First-principles data

## β-BaZrF6, O substitutional on F, Wyckoff site 8m, x = 0, y = 0.07, z = 0.16
r2SCAN with HSE06 band edges results
remark: further charges may be stable
trap level E_t − E_v (+/3+): 1.33 eV
trap depth E_c − E_t (+/3+): 7.38 eV
trap level E_t − E_v (0/+): 2.36 eV
trap depth E_c − E_t (0/+): 6.35 eV
trap level E_t − E_v (-/0): 3.56 eV
trap depth E_c − E_t (-/0): 5.15 eV

## ZnGa4As4S (space group R3m), As antisite on the S site
HSE results
trap level E_t − E_v (-/0): 0.04 eV
trap depth E_c − E_t (-/0): 1.39 eV

## PdSe2 (space group P2_1/c), I substitutional on Se
r2SCAN+rVV10 with HSE06 band edges results
trap level E_t − E_v (0/+): 0.46 eV
trap depth E_c − E_t (0/+): 0.57 eV
trap level E_t − E_v (-/0): 0.82 eV
trap depth E_c − E_t (-/0): 0.22 eV

## tetragonal zircon BiVO4, O self-interstitial
HSE results
trap level E_t − E_v (0/+): 0.82 eV
trap depth E_c − E_t (0/+): 2.92 eV
trap level E_t − E_v (2-/0): 2.11 eV
trap depth E_c − E_t (2-/0): 1.63 eV

## Ag2In2TeSe3 (space group C2), Te vacancy
r2SCAN+rVV10 with HSE06 band edges results
remark: further charges may be stable
trap level E_t − E_v (0/2+): 0.15 eV
trap depth E_c − E_t (0/2+): 0.78 eV
trap level E_t − E_v (-/0): 0.89 eV
trap depth E_c − E_t (-/0): 0.04 eV

## α-Al2O3 (space group R-3c), Ge on Al's site next to Zr on Al's site
HSE results
trap level E_t − E_v (0/2+): 4.67 eV
trap depth E_c − E_t (0/2+): 3.43 eV
trap level E_t − E_v (-/0): 6.71 eV
trap depth E_c − E_t (-/0): 1.40 eV
trap level E_t − E_v (2-/-): 6.93 eV
trap depth E_c − E_t (2-/-): 1.18 eV

## K3BAs2 (space group C2/c), Si substitutional on B
HSE results
trap level E_t − E_v (0/+): 0.51 eV
trap depth E_c − E_t (0/+): 1.59 eV
trap level E_t − E_v (-/0): 1.27 eV
trap depth E_c − E_t (-/0): 0.84 eV

## LiTaO3 (space group Pnma), Mg substitutional on Li
r2SCAN with HSE06 band edges results
remark: further charges may be stable
trap level E_t − E_v (0/+): 4.23 eV
trap depth E_c − E_t (0/+): 0.01 eV